Relaxed structures from a DFT study of the gas-phase oxidative addition Rh(C2H4)2(acac) + SiH2Cl2 → Rh(SiH2Cl)(C2H4)2(acac)Cl; acac: acetylacetonate

They can include metastable forms and fragments. Learned potentials proposed many of the starting structures.

A free molecule (9 C, 2 Cl, 17 H, 2 O, 1 Rh and 1 Si atoms, singlet), relaxed in ωB97X-D3(BJ):
32
pbc="F F F"
Rh 1.085 0.236 -0.249
C 2.603 0.722 1.187
H 2.217 0.362 2.144
H 3.545 0.293 0.834
C 2.146 1.917 0.656
H 1.391 2.51 1.18
H 2.753 2.435 -0.089
C 1.957 -2.266 0.029
H 3.023 -2.111 0.217
H 1.676 -2.54 -0.991
C 1.043 -2.155 1.005
H 1.325 -1.905 2.032
H -0.019 -2.344 0.82
C -2.328 -1.495 -2.203
H -2.345 -0.837 -3.086
H -3.358 -1.693 -1.878
H -1.844 -2.435 -2.506
C -1.5 -0.832 -1.131
O -0.268 -0.703 -1.433
C -2.117 -0.414 0.058
H -3.191 -0.58 0.139
C -1.495 0.245 1.135
C -2.337 0.714 2.295
H -1.818 0.506 3.241
H -2.45 1.807 2.208
H -3.334 0.255 2.302
O -0.259 0.515 1.239
Cl 2.604 0.215 -2.007
Si 0.61 1.993 -1.639
H 0.02 1.505 -2.898
H 1.625 3.033 -1.881
Cl -0.959 3.045 -0.728
